Calculated properties

the reaction Rh(EtCp)(cod)* → Rh(cod)* + (EtCp)* on Rh(211) precovered with 7.3 CO per nm² (1.78 nm² cell, cod: 1,5-cyclooctadiene) was studied in rev-vdW-DF2, where its Rh-C distance in the transition state (breaking bond) equals 2.84 Å, its magnitude of the transition state's imaginary frequency (rigid slab) equals 61 cm-1, its net Bader charge on the adsorbate in the transition state equals 0.68 e and its zero-point correction to the forward barrier equals -0.06 eV.